Simulation summary

According to PBEsol, SnSi2CGe2 in P3m1 (-3% uniaxial strain along [0001], other dimensions held) (remark: doubtful) has a density of electronic states g(E) within roughly 0.4 eV on either side of the Fermi level of 0.132 states/eV per atom.

At the PBEsol level, ordered Sc0.6In0.4N in I4/mmm shows a calculated band gap E_g of 0.22 eV.

At the PBEsol level, CuLaScO4 in I4mm shows a crystallographic density D_x of 6.186 g cm⁻³, a mean nearest-neighbour distance of 1.976 Å, a length of lattice vector a of 3.705 Å, a cell length c of 12.18 Å and a mean distance between the copper site and the 5 closest atoms of 1.907 Å.

According to PBEsol, MoRhIr2 in P3m1 has a calculated band gap E_g of 0.00 eV.

At the LDA level, a two-dimensional structure of BiSb3Se3Te3 (remark: doubtful) shows an ionization potential of 5.77 eV.

According to rVV10, NbMo2WSe8 in Pmm2 has a density of electronic states g(E) within roughly 0.4 eV on either side of the Fermi level of 0.367 states/eV per atom.

At the rev-vdW-DF2 level, AlVGeN in P-6m2 (at 1.5 GPa) shows a length of lattice vector a of 2.903 Å, a cell length c of 15.89 Å, a crystallographic density D_x of 4.713 g cm⁻³, a mean nearest-neighbour distance of 2.342 Å and a mean distance between the vanadium site and the 3 closest atoms of 1.870 Å.

According to MACE-MPA-0 (machine-learned potential), InAlPAs in P3m1 has a V/N of 24.8 Å³ per atom.

According to PBE+U, Cs3Cr5O9 in P31m has a formation energy from the elements of -1.74 eV atom⁻¹.

At the MACE-MPA-0 (machine-learned potential) level, TaO2 in Pa-3 (on the lattice of RuO2) shows a bulk elastic modulus of 427 GPa.

According to MEAM (force field), Si7C3 in R3m (+1.5% biaxial strain in the (0001) plane) has a V/N of 14.4 Å³ per atom.

According to SevenNet-l3i5 (machine-learned potential), Ti2HfCN2 in P3m1 has a G_H of 142.3 GPa, a Young's modulus (Voigt–Reuss–Hill average) of 361.3 GPa, an elastic tensor component C11 of 437.0 GPa, an elastic tensor component C12 of 169.5 GPa, an elastic tensor component C13 of 175.0 GPa and an elastic tensor component C33 of 439.6 GPa.

At the PBE level, ordered InP0.5Sb0.5 in P-4m2 shows a minimum optical phonon frequency ω_min at the Γ point (imaginary modes negative) of 48.00 cm-1.

According to GFN1-xTB (tight binding), rutile TiO2 in P4_2/mnm (-1.5% biaxial strain in the (001) plane) has a minimum optical phonon frequency ω_min at the Γ point (imaginary modes negative) of -182.2 cm-1.

According to TPSS, a two-dimensional structure of ordered W0.5Mo0.5S2 (+3% uniaxial strain in its plane, at right angles to a shortest lattice vector, other dimensions held) has an ionization potential of 5.81 eV.

At the LAK level, Ir15Al4 in P4/mmm shows a density of electronic states g(E) within roughly 0.4 eV on either side of the Fermi level of 0.872 states/eV per atom.